Simulation summary

| compound | symmetry | system | functional | work function φ [eV] |
|---|---|---|---|---|
| Fe4PdNi7 | P-1 | (001) surface, 18.4 Å film | r2SCAN | 4.97 |
| CaLaZnIn | - | (110)-cut slab, ca. 8 Å thick, outermost calcium exchanged for strontium | GAM | 2.99 |